Calculated properties

LuHBr (#166) by BEEF-vdW (remark: doubtful: the average over energy may be far from the value at the Fermi level itself, and can even change the other way) => DOS within ~0.2 eV of EF 0.158 states/eV per atom
InZn2AgO4 (#121), -2% uniaxial strain along [110] by r²SCANh => calculated lowest direct band-gap energy E_dir 0.874 eV, strain energy Es 1.377 meV/atom, applied uniaxial stress (σ > 0 for tension) -1.619 GPa
Zr2InSn (P4/mmm) by HSE => elastic stiffness constant C13 74.48 GPa, elastic stiffness constant C33 158.7 GPa, elastic stiffness constant C44 60.22 GPa, Hill-averaged Poisson ratio 0.358, longitudinal wave speed cL in a polycrystal 4.282 km s⁻¹, transverse sound velocity vt of the polycrystalline aggregate 2.015 km s⁻¹
cubic perovskite ZrBaS3 by HSE => calculated energy gap 1.19 eV; vs experiment: ZrBaS3 (perovskite, Pnma): band gap 1.73 eV (direct, UV-Vis and photoluminescence)
Mg4Zn3O7 (I4/mmm) by SCAN => calculated energy gap 2.47 eV
Ag2SrSe2 (#164) by DFT-LDA (remark: without LO-TO splitting) => highest optical phonon frequency at Γ 175 cm⁻¹
greenockite (CdS), +1.5% uniaxial strain along [1-100], other dimensions held by PET-OMat-S (machine-learned potential) => strain energy Es 1.413 meV/atom, applied uniaxial stress (σ > 0 for tension) 1.145 GPa
Sn2Mn2Ba (#139) by SCAN+rVV10 => ΔEf -0.46 eV per atom
Ag3AuSc2 (#99) by PET-OMat-S (machine-learned potential) => elastic stiffness constant C44 49.12 GPa, Hill-averaged Poisson ratio 0.314
Ga2Cd2AuAgTe6 (#1) by BLYP => ΔEf -0.35 eV per atom
AlHf4B2Te (#187) by MACE-MPA-0 (machine-learned potential) => average volume per atom 18.2 Å3/atom
Y3MgC (#221), +3% uniaxial strain along [110] by r²SCAN => frequency of the lowest Γ-point optical mode (negative values denote imaginary frequencies) 81.98 cm⁻¹